Computed values

Compound; Space group; Case; Method; Remark; Surface formation energy [J m-2]; experimental value
IrRu; P-3m1; (10-10) surface, slab thickness = 4.7 Å; DFT (PBEsol); -; 3.00; -
Ag; Fm-3m; (001) surface, 12.2 Å film; DFT (PBEsol); -; 1.10; Ag (Fm-3m): mean surface energy = 1.13 J/m² (solid-vapor)
beta-Ge3N4; P63/m; (0001) surface, 6.2 Å film; SevenNet-l3i5+D3(BJ) (machine-learned potential); -; 2.22; -
Ni2B; I4/mcm; (100) surface, slab thickness = 7.5 Å; DFT (PBE); -; 2.62; -
ordered Ba0.5Sr0.5F2; R-3m; (11-20) surface, slab thickness = 4.3 Å; DFT (PBE); -; 0.38; -
Ru2CrLi; Fm-3m; (110) surface, slab thickness = 8.2 Å; DFT (PBE); doubtful; 2.15; -
PbAg; Pm-3m; (110) surface, slab thickness = 10.4 Å; r2SCAN meta-GGA; doubtful: it includes the strain energy of another functional's geometry; 0.50; -
V2MgO6; C2/m; (110) surface, slab thickness = 13.0 Å; DFT-LDA; doubtful: it includes the strain energy of another functional's geometry; 0.87; -
Pd2GeSi; P21; (100) surface, 14.8 Å film; PET-MAD-S 1.6 (machine-learned potential); -; 0.73; -
CuAl; R-3m; (10-10) surface, slab thickness = 5.6 Å; EAM (force field); -; 1.46; -
NbNO; I41md; (110) surface, slab thickness = 5.6 Å; PET-MAD-S 1.6+D3(BJ) (machine-learned potential); -; 1.55; -
CuYOTe; P3m1; (11-20) surface, slab thickness = 6.0 Å; DFT (PBE); -; 0.18; -
rutile IrO2; -; (100) surface, slab thickness = 9.0 Å; DFT (PBE); doubtful: it includes the strain energy of another functional's geometry; 2.02; -
W2MoSi6; Fmmm; (010) surface, 7.9 Å film; r2SCAN meta-GGA; doubtful: it includes the strain energy of another functional's geometry; 2.49; -
ZnPtZr2; P4mm; (110) surface, slab thickness = 7.1 Å; DFT (PBE); doubtful: it includes the strain energy of another functional's geometry; 1.40; -
Ga2S2Te; I41md; (100) surface, slab thickness = 14.5 Å; PET-MAD-S 1.6 (machine-learned potential); -; 0.60; -
SiTe2; I-42d; (110) surface, slab thickness = 20.0 Å; PET-MAD-S 1.6 (machine-learned potential); -; 0.44; -
Li3AlGa2S3Se3; Cm; (010) surface, 5.5 Å film; DFT (PBEsol); -; 0.51; -
wulfenite (MoPbO4); -; (001) surface, slab thickness = 9.0 Å; r2SCAN meta-GGA; -; 0.36; -
SnBaS2; P21/c; (010) surface, slab thickness = 6.0 Å; r2SCAN meta-GGA; doubtful: it includes the strain energy of another functional's geometry; 0.23; -
PtRu2; Immm; (001) surface, slab thickness = 8.3 Å; MACE-MPA-0 (machine-learned potential); -; 3.11; -
GeSi2C2Sn; Cm; (010) surface, slab thickness = 5.2 Å; DFT (PBEsol); -; 1.49; -
FePd; P63/mmc; (10-10) surface, 4.6 Å film; MEAM (force field); -; 1.82; -
epsilon-Fe; -; (0001) surface, slab thickness = 3.8 Å; DFT-LDA; doubtful: it includes the strain energy of another functional's geometry; 3.39; Fe (bcc, Im-3m): mean surface energy = 2.1 J/m²
ordered ZnS0.6Se0.4; C2; (100) surface, slab thickness = 8.6 Å; DFT-LDA; doubtful: it includes the strain energy of another functional's geometry; 1.05; -
MgCdSe2; P3m1; (11-20) surface, 8.6 Å film; DFT (PBE); -; 0.31; -
HgZnSSe; P3m1; (11-20) surface, 10.1 Å film; RPBE; doubtful: it includes the strain energy of another functional's geometry; -0.03; -
CaF2-type NiSi2; -; (111) surface, slab thickness = 12.4 Å; DFT (PBE); doubtful: it includes the strain energy of another functional's geometry; 0.97; -
ZrCaSi2; Amm2; (010) surface, slab thickness = 4.1 Å; DFT (PBE); -; 1.44; -
orthorhombic PtSi; Pnma; (001) surface, slab thickness = 12.0 Å; SevenNet-l3i5 (machine-learned potential); -; 1.29; -
PdTiSi; F-43m; (110) surface, slab thickness = 10.3 Å; DFT (PBE); doubtful: it includes the strain energy of another functional's geometry; 1.99; -
C11b Cr2Al; I4/mmm; (110) surface, 6.2 Å film; DFT-LDA; doubtful: it includes the strain energy of another functional's geometry; 2.69; -